DFT results

| Compound | Space group | Theory | Bulk modulus B_0 [GPa] | measured |
|---|---|---|---|---|
| Sr3Ga3Ge2SbO14 | P321 | r²SCAN | 107 | - |
| LaAgOTe | P4/nmm | r²SCAN | 67 | - |
| Zn3N2 (zinc nitride) | C2/m | r²SCAN | 125 | - |
| NiW4S8 | P21/m | r²SCAN | 51 | - |
| CdGaON | P-3m1 | r²SCAN | 138 | - |
| UN (uranium nitride) | R-3m | r²SCAN | 189 | UN (Fm-3m): bulk modulus 203 GPa |
| LiScHf4Zr15O39 | P1 | r²SCAN | 192 | - |
| CoNb2O3 | P4/mmm | GGA-PBEsol | 249 | - |